## cubic AuSnTa₆ in Pm-3
PBE results
density: 15.81 g/cm³
cohesive energy per atom: 6.89 eV atom⁻¹
N(EF): 1.63 per eV per atom

## cubic Fe₃Mn₃Si₂ in Im-3m
PBE results
density: 7.03 g/cm³
signed distance to the hull of all other phases (positive above): 97 meV atom⁻¹
cohesive energy per atom: 4.69 eV atom⁻¹
N(EF): 0.58 per eV per atom

## monoclinic C₂FeN₂ in C2/m
r2SCAN results
density: 2.61 g/cm³
signed distance to the hull of all other phases (positive above): 655 meV atom⁻¹
cohesive energy per atom: 5.30 eV atom⁻¹
measured: C2FeN2 (amorphous): density 1.601 g/cm³ (298 K)

## tetragonal Cu₃La₂O₁₀Sr₂ in I4/mmm
r2SCAN results
density: 6.55 g/cm³
cohesive energy per atom: 5.20 eV atom⁻¹
N(EF): 0.169 per eV per atom

## tetragonal Co₂KSSe in I4mm
r2SCAN results
density: 4.54 g/cm³
signed distance to the hull of all other phases (positive above): 40 meV atom⁻¹
cohesive energy per atom: 3.82 eV atom⁻¹
N(EF): 0.41 per eV per atom

## orthorhombic IrMo₂ in Cmcm
r2SCAN+rVV10 results
density: 14.16 g/cm³
signed distance to the hull of all other phases (positive above): 233 meV atom⁻¹
cohesive energy per atom: 6.53 eV atom⁻¹
N(EF): 1.15 per eV per atom

## BeCO3 in P4122
PBE results
density: 2.19 g/cm³
cohesive energy per atom: 6.13 eV atom⁻¹

## triclinic Co₂Cs₃F₉ in P1
r2SCAN+U results
density: 4.36 g/cm³
signed distance to the hull of all other phases (positive above): 15 meV atom⁻¹